First-principles data

formula; symmetry; case; functional; result
AgSiF5; C2/c; (110) surface, ending in F over Ag and, on the other side, ending in F over F; DFT (r2SCAN); "surface energy γ̄ (mean of top and bottom surfaces) 0.27 J/m2; occupied surface-state energy referenced to the valence band top 0.18 eV; energy of the lowest unoccupied surface state below the CBM 0.36 eV; azimuthally averaged mean surface stress (tensile > 0) 0.0 N/m"
In2TeS4; I4/m; neutral In vacancy, In-rich; r2SCAN+rVV10; "E_f (unrelaxed) 5.18 eV; change in total magnetic moment 1 Bohr magnetons"
InGeS₃; P-31m; (2-1-15) face, top layer Ge₀.₅S₁.₅ (out of InGeS₃), then InGe₀.₅S₁.₅ (out of InGeS₃) and InGeS₃, from the bulk band edges; hybrid DFT (HSE06); ionization potential (IP) 6.56 eV
La₂Sn₀.₂Zr₁.₈O₇; Fd-3m; random solid solution; DFT (r2SCAN); "ΔE_mix 0.5 meV per atom; regular-solution coefficient of the mixing energy 0.029 eV per shared site; D_calc 6.08 g/cc; volume in excess of the Vegard's law prediction 0.0 %"